First-principles data

triclinic V2AgO6 (P-1, no. 2), (100)-oriented surface, 10.4 Å film / HISS (remark: doubtful) / ionization potential 8.42 eV